Calculated properties

formula, symmetry, case, functional, remark, result
Al₃Ni, "Pnma, orthorhombic", "Al_Ni antisite paired with an Ni interstitial, lowest-energy configuration found", r2SCAN + dilute-defect thermodynamics, not checked against measurements, "apparent defect formation energy at 300 °C, stoichiometric composition 2.02 eV; E_f^eff (300 °C, 0.2 at.% excess Al) 1.65 eV; E_f^eff (300 °C, 0.2 at.% excess Ni) 2.30 eV"
Zr4Al3, P6/mmm, "interstitial Zr, in an open site, not as a dumbbell, lowest such form found", r2SCAN + dilute-defect thermodynamics, not checked against measurements; uses lower magnetic states in which it wasn't relaxed, "apparent defect formation energy at 300 °C, stoichiometric composition 5.19 eV; E_f^eff (300 °C, 0.2 at.% excess Al) 5.87 eV; E_f^eff (300 °C, 0.2 at.% excess Zr) 4.51 eV"